Computed values

With PBE+D3(BJ), we obtain for YLiPCl (R3m, No. 160) (+0.75% biaxial strain in the (0001) plane) a CBM effective mass of 0.80 mₑ.